Simulation summary

Within r2SCAN, the asymmetric 46.4° grain boundary (12 -11 5)/(16 -3 -5) (Σ29) in CsCl-type RhAl is found to have an excess volume per area of 0.41 Å, a shortest Al-Al distance of 2.60 Å, a shortest Al-Rh distance of 2.36 Å and a shortest Rh-Rh distance of 2.67 Å.

Within r2SCAN, the asymmetric 12.7° tilt grain boundary about [110], (-6 6 7)/(-7 7 5) in bcc Mo is found to have an excess volume per area of 0.15 Å and a shortest Mo-Mo distance of 2.39 Å.

Within r2SCAN, the asymmetric 65° (-1 1 -8)/(7 1 2) interface in a bicrystal of C11b MoSi2 is found to have an excess volume per area of 0.45 Å, a shortest Si-Si distance of 2.32 Å, a shortest Si-Mo distance of 2.43 Å and a shortest Mo-Mo distance of 3.05 Å.

Within r2SCAN, the asymmetric 26.5° grain boundary (7 -12 4)/(-13 -6 2) (Σ19) in CsCl-type NiAl is found to have an excess volume per area of 0.25 Å, a shortest Al-Al distance of 2.49 Å, a shortest Al-Ni distance of 2.28 Å and a shortest Ni-Ni distance of 2.44 Å.